| Formula | Space group | Theory | Frequency of the lowest Γ-point optical mode (negative values denote imaginary frequencies) [cm^-1] |
|---|---|---|---|
| Zr6IrCu5 | Cmmm | PET-OMat-S (machine-learned potential) | 27.77 |